Computed values

CHCCHCHCCHC* on Ru(10-11)
functional: RPBE//rev-vdW-DF2
remark: the same calculation in rev-vdW-DF2 missed its lab check
formation energy (against CH4(g) and H2(g)): 8.21 eV